formula, symmetry, case, method, result
SrMnRhGe2, -, "(100) slab, with a thickness of about 8 Å", r2SCAN meta-GGA, work function 3.74 eV
tetragonal Sc2ZrIn, #139, "(100) surface, t_film = 6.6 Å", HSE06 hybrid DFT, N(E) within ~0.2 eV of EF 1.084 states/eV per atom
Ag2SiS3, Cmc21, "(100) surface, 17.1 Å film", HSE12s, calculated VBM–CBM gap 2.84 eV
orthorhombic dititanium carbide (Ti2C), #62, -, r2SCAN meta-GGA, heat of formation -0.78 eV atom⁻¹